Simulation summary

gaseous LaCl2Br, name: bromodichlorolanthanum / binary-encounter-Bethe (BEB) theory on G0W0 levels//ωB97X-D3(BJ) (remark: not checked against measurements) / total electron-impact ionization cross section at 100 eV 15.8 Å² / total electron-impact ionization cross section at 200 eV 11.9 Å² / total electron-impact ionization cross section at 500 eV 6.71 Å² / total electron-impact ionization cross section at 1000 eV 3.99 Å²
gaseous AlH3(CO), name: carbonyltrihydridoaluminium / binary-encounter-Bethe (BEB) theory on G0W0 levels//ωB97X-D3(BJ) (remark: not checked against measurements) / total electron-impact ionization cross section at 100 eV 6.89 Å² / total electron-impact ionization cross section at 200 eV 5.33 Å² / total electron-impact ionization cross section at 500 eV 3.08 Å² / total electron-impact ionization cross section at 1000 eV 1.86 Å²
gaseous Si(OH)2(OEt)2, name: diethoxydihydroxysilane / binary-encounter-Bethe (BEB) theory on G0W0 levels//ωB97X-D3(BJ) (remark: not checked against measurements) / total electron-impact ionization cross section at 100 eV 21.3 Å² / total electron-impact ionization cross section at 200 eV 17.5 Å² / total electron-impact ionization cross section at 500 eV 10.6 Å² / total electron-impact ionization cross section at 1000 eV 6.47 Å²
gaseous SnMe3(NCO), name: (isocyanato)trimethyltin / binary-encounter-Bethe (BEB) theory on G0W0 levels//ωB97X-D3(BJ) (remark: not checked against measurements) / total electron-impact ionization cross section at 100 eV 17.5 Å² / total electron-impact ionization cross section at 200 eV 13.9 Å² / total electron-impact ionization cross section at 500 eV 8.15 Å² / total electron-impact ionization cross section at 1000 eV 4.94 Å²
gaseous AcOnBu, name: butyl acetate / binary-encounter-Bethe (BEB) theory on G0W0 levels//ωB97X-D3(BJ) (remark: not checked against measurements) / total electron-impact ionization cross section at 100 eV 18.9 Å² / total electron-impact ionization cross section at 200 eV 15.3 Å² / total electron-impact ionization cross section at 500 eV 9.16 Å² / total electron-impact ionization cross section at 1000 eV 5.59 Å²
gaseous SnH3(vinyl), name: trihydrido(vinyl)tin / binary-encounter-Bethe (BEB) theory on G0W0 levels//ωB97X-D3(BJ) (remark: not checked against measurements) / total electron-impact ionization cross section at 100 eV 9.90 Å² / total electron-impact ionization cross section at 200 eV 7.45 Å² / total electron-impact ionization cross section at 500 eV 4.19 Å² / total electron-impact ionization cross section at 1000 eV 2.50 Å²
gaseous YCl2(OEt), name: dichloro(ethoxo)yttrium / binary-encounter-Bethe (BEB) theory on G0W0 levels//ωB97X-D3(BJ) (remark: not checked against measurements) / total electron-impact ionization cross section at 100 eV 18.3 Å² / total electron-impact ionization cross section at 200 eV 14.4 Å² / total electron-impact ionization cross section at 500 eV 8.41 Å² / total electron-impact ionization cross section at 1000 eV 5.08 Å²
gaseous B(SiH3)3, name: tris(silyl)borane / binary-encounter-Bethe (BEB) theory on G0W0 levels//ωB97X-D3(BJ) (remark: not checked against measurements) / total electron-impact ionization cross section at 100 eV 14.9 Å² / total electron-impact ionization cross section at 200 eV 10.9 Å² / total electron-impact ionization cross section at 500 eV 6.01 Å² / total electron-impact ionization cross section at 1000 eV 3.54 Å²
gaseous GaMe2(NCO), name: (isocyanato)dimethylgallium / binary-encounter-Bethe (BEB) theory on G0W0 levels//ωB97X-D3(BJ) (remark: not checked against measurements) / total electron-impact ionization cross section at 100 eV 13.8 Å² / total electron-impact ionization cross section at 200 eV 11.4 Å² / total electron-impact ionization cross section at 500 eV 7.08 Å² / total electron-impact ionization cross section at 1000 eV 4.43 Å²
gaseous As(O)H, name: hydridooxoarsenic / binary-encounter-Bethe (BEB) theory on G0W0 levels//ωB97X-D3(BJ) (remark: not checked against measurements) / total electron-impact ionization cross section at 100 eV 5.54 Å² / total electron-impact ionization cross section at 200 eV 4.41 Å² / total electron-impact ionization cross section at 500 eV 2.60 Å² / total electron-impact ionization cross section at 1000 eV 1.57 Å²
gaseous SiCl2, name: silicon dichloride / binary-encounter-Bethe (BEB) theory on G0W0 levels//ωB97X-D3(BJ) (remark: not checked against measurements) / total electron-impact ionization cross section at 100 eV 9.58 Å² / total electron-impact ionization cross section at 200 eV 7.20 Å² / total electron-impact ionization cross section at 500 eV 4.04 Å² / total electron-impact ionization cross section at 1000 eV 2.40 Å²
gaseous GaMe2(OH), name: hydroxodimethylgallium / binary-encounter-Bethe (BEB) theory on G0W0 levels//ωB97X-D3(BJ) (remark: not checked against measurements) / total electron-impact ionization cross section at 100 eV 11.4 Å² / total electron-impact ionization cross section at 200 eV 9.38 Å² / total electron-impact ionization cross section at 500 eV 5.82 Å² / total electron-impact ionization cross section at 1000 eV 3.65 Å²
gaseous GeS, name: germanium monosulfide / binary-encounter-Bethe (BEB) theory on G0W0 levels//ωB97X-D3(BJ) (remark: not checked against measurements) / total electron-impact ionization cross section at 100 eV 7.08 Å² / total electron-impact ionization cross section at 200 eV 5.08 Å² / total electron-impact ionization cross section at 500 eV 2.76 Å² / total electron-impact ionization cross section at 1000 eV 1.62 Å²
gaseous SbH2F, name: fluorodihydridoantimony / binary-encounter-Bethe (BEB) theory on G0W0 levels//ωB97X-D3(BJ) (remark: not checked against measurements) / total electron-impact ionization cross section at 100 eV 5.98 Å² / total electron-impact ionization cross section at 200 eV 4.78 Å² / total electron-impact ionization cross section at 500 eV 2.83 Å² / total electron-impact ionization cross section at 1000 eV 1.72 Å²
gaseous LaCl3(PH3), name: trichloro(phosphine)lanthanum / binary-encounter-Bethe (BEB) theory on G0W0 levels//ωB97X-D3(BJ) (remark: not checked against measurements) / total electron-impact ionization cross section at 100 eV 19.9 Å² / total electron-impact ionization cross section at 200 eV 15.0 Å² / total electron-impact ionization cross section at 500 eV 8.48 Å² / total electron-impact ionization cross section at 1000 eV 5.05 Å²
gaseous ZnCl2(SMe2), name: dichloro(dimethyl sulfide)zinc / binary-encounter-Bethe (BEB) theory on G0W0 levels//ωB97X-D3(BJ) (remark: not checked against measurements) / total electron-impact ionization cross section at 100 eV 18.8 Å² / total electron-impact ionization cross section at 200 eV 15.1 Å² / total electron-impact ionization cross section at 500 eV 9.07 Å² / total electron-impact ionization cross section at 1000 eV 5.61 Å²
gaseous IrO2Cl2, name: dichlorodioxoiridium / binary-encounter-Bethe (BEB) theory on G0W0 levels//ωB97X-D3(BJ) (remark: not checked against measurements) / total electron-impact ionization cross section at 100 eV 14.2 Å² / total electron-impact ionization cross section at 200 eV 11.7 Å² / total electron-impact ionization cross section at 500 eV 7.06 Å² / total electron-impact ionization cross section at 1000 eV 4.33 Å²
gaseous NbF5(SMe2), name: (dimethyl sulfide)pentafluoroniobium / binary-encounter-Bethe (BEB) theory on Hartree-Fock orbitals with an ωB97M-V threshold (remark: not checked against measurements) / total electron-impact ionization cross section at 100 eV 15.7 Å² / total electron-impact ionization cross section at 200 eV 13.8 Å² / total electron-impact ionization cross section at 500 eV 8.81 Å² / total electron-impact ionization cross section at 1000 eV 5.54 Å²
gaseous SiFClBr2, name: dibromochlorofluorosilane / binary-encounter-Bethe (BEB) theory on G0W0 levels//ωB97X-D3(BJ) (remark: not checked against measurements) / total electron-impact ionization cross section at 100 eV 14.0 Å² / total electron-impact ionization cross section at 200 eV 10.9 Å² / total electron-impact ionization cross section at 500 eV 6.31 Å² / total electron-impact ionization cross section at 1000 eV 3.80 Å²
gaseous ScCl3(thf), name: trichloro(tetrahydrofuran)scandium / binary-encounter-Bethe (BEB) theory on G0W0 levels//ωB97X-D3(BJ) (remark: not checked against measurements) / total electron-impact ionization cross section at 100 eV 25.0 Å² / total electron-impact ionization cross section at 200 eV 19.7 Å² / total electron-impact ionization cross section at 500 eV 11.5 Å² / total electron-impact ionization cross section at 1000 eV 6.95 Å²
gaseous C2F5CH=CH2, name: 3,3,4,4,4-pentafluoro-1-butene / binary-encounter-Bethe (BEB) theory on G0W0 levels//ωB97X-D3(BJ) (remark: not checked against measurements) / total electron-impact ionization cross section at 100 eV 13.2 Å² / total electron-impact ionization cross section at 200 eV 11.8 Å² / total electron-impact ionization cross section at 500 eV 7.64 Å² / total electron-impact ionization cross section at 1000 eV 4.83 Å²
gaseous Y(NCO)3, name: tris(isocyanato)yttrium / binary-encounter-Bethe (BEB) theory on G0W0 levels//ωB97X-D3(BJ) (remark: not checked against measurements) / total electron-impact ionization cross section at 100 eV 17.9 Å² / total electron-impact ionization cross section at 200 eV 15.1 Å² / total electron-impact ionization cross section at 500 eV 9.30 Å² / total electron-impact ionization cross section at 1000 eV 5.75 Å²
gaseous CrF3, name: chromium trifluoride / binary-encounter-Bethe (BEB) theory on G0W0 levels//ωB97X-D3(BJ) (remark: not checked against measurements) / total electron-impact ionization cross section at 100 eV 6.91 Å² / total electron-impact ionization cross section at 200 eV 6.48 Å² / total electron-impact ionization cross section at 500 eV 4.39 Å² / total electron-impact ionization cross section at 1000 eV 2.83 Å²
gaseous NbBr5, name: niobium pentabromide / binary-encounter-Bethe (BEB) theory on G0W0 levels//ωB97X-D3(BJ) (remark: not checked against measurements) / total electron-impact ionization cross section at 100 eV 24.3 Å² / total electron-impact ionization cross section at 200 eV 18.2 Å² / total electron-impact ionization cross section at 500 eV 10.2 Å² / total electron-impact ionization cross section at 1000 eV 6.06 Å²